Computed values

Crystal, Case, Functional, Mean Na–Te distance over 3 neighbors of the defect Na atom in a 64-site cell with one k-point [Å], Total spin magnetic moment [μ_B]
cadmium telluride, "silver–sodium defect pair (AgCd–NaCd), charge 0, Cs symmetry", r²SCAN, 3.122, 0